DFT results

V5Pd (space group C2/m), -1.5% equibiaxial strain in (001); r2SCAN; average volume per atom 13 A^3/atom
La2Ir3GaSi4 (space group P-4m2), pressurized to 1.5 GPa; BEEF-vdW; average volume per atom 18 A^3/atom
Ta3V2CN4 (space group P3m1); HSE06; average volume per atom 10 A^3/atom
PdAuSn4 (space group P4/mmm); r2SCAN; average volume per atom 24 A^3/atom
CaLu2ZrO6 (space group R3); r2SCAN; average volume per atom 14 A^3/atom
C16H10CdN4O2 (space group P-1); r2SCAN+D3(BJ); average volume per atom 10 A^3/atom
MgCuSn2 (space group Cmcm); PBEsol; average volume per atom 21 A^3/atom
Au2CuGa (space group P4/mmm); WC; average volume per atom 15 A^3/atom